Calculated properties

Task: estimate the HSE06-D3(BJ)//r²SCAN+rVV10 with a ωB97M-V cluster correction result for the etch step (*Ge)2GeF2 + H2O(g) → (*Ge)GeF2(OH) + *GeH (H2O breaking the Ge-Ge back bond; once the site has reacted with 1 HF) on Ge(111), with one H on each top Ge atom (1.25 nm² cell) (remark: r2SCAN+rVV10 missed its lab check on barriers).
Answer: E$_a$ (from the adsorbed state) 1.71 eV, E$_{TS}$ (relative to separated reactants) 1.38 eV and backward barrier 1.23 eV

Task: estimate the HSE06-D3(BJ)//r²SCAN+rVV10 result for the reaction O-H* + O-GeCl3* → (O)2GeCl2* + HCl (later ligand exchange; following O-H* + GeCl4 → O-GeCl3* + HCl; the grafted Ge is bonded to one O of the surface) on a-SiO$_2$ with 4.1 OH/nm² (1.45 nm² simulation cell) (remark: r2SCAN+rVV10 missed its lab check on barriers; a higher saddle may lie on the way; one patch of a glass that a learned potential made).
Answer: activation barrier 1.33 eV and E$_b$,rev referenced to the adsorbed products 0.90 eV

Task: estimate the r²SCAN+rVV10 result for the etch step (*N)2(*NH)Sn(NH2) + HF(g) + H2O(g) → (*N)2(*NH)SnF + H2O(g) + NH3(g) (HF replacing NH2, with H2O as the proton's relay; Sn in place of the reacting Si atom) on NH$_2$/NH-terminated β-Si$_3$N$_4$(0001) (6.0 NH$_2$/nm², 6.0 NH/nm²) (lateral cell size: 1.50 nm²) (remark: this method missed its lab check on barriers; a proton is already shared or passed in the adsorbed state).
Answer: E$_a$ (from the adsorbed state) 0.40 eV